Simulation summary

| formula | space group | functional | remark | result |
|---|---|---|---|---|
| bismuth trifluoride (BiF3) | Cmcm | vdW-DF-C09 | - | minimum optical phonon frequency ω_min at the Γ point (imaginary modes negative) 45.48 cm^-1 |
| BaSn2 | Pnma | AM05 | doubtful: it includes the strain energy of another functional's geometry | enthalpy of formation -0.58 eV per atom |
| CdSiPSb | I212121 | WC | - | hole effective mass (harmonic mean over directions) 0.168 m0 |
| CaS2 | I4/mcm | PBEsol | - | bulk modulus B 62 GPa |